Crystal & Space group & Case & Method & Remark & E_b to the dislocation (q = +1, E_b > 0 attractive) [eV] \\
\hline
C1 Si1 & No. 186 & interstitial Li at the Si core of the vacancy-type Frank partial dislocation, 4H polytype, b = 1/4[0001], ξ along ⟨11-20⟩, faulted (0001) plane, lowest-energy core among those searched, 12.3 Å line length per defect & r2SCAN & this method missed its lab check in Si; the clean core has a lower form, which was corrected for & 1.43 \\